Calculated properties

Q: What does HSE06 give for a Si vacancy near the interface of SiO2 on Si(001) under 1.5% biaxial compression (7.7 Å into the Si from interface 1, at a site bonded to 4 Si) (remark: one site in one model; this method missed its lab check)?
A: The transition level above valence band of Si (0/-1) is 0.58 eV, the transition level below conduction band of Si (0/-1) is 0.37 eV, the transition level above valence band of amorphous SiO2 (0/-1) is 4.10 eV, the transition level below conduction band of amorphous SiO2 (0/-1) is 3.37 eV, the transition level above valence band of Si (-1/-2) is 0.82 eV and the transition level below conduction band of Si (-1/-2) is 0.13 eV.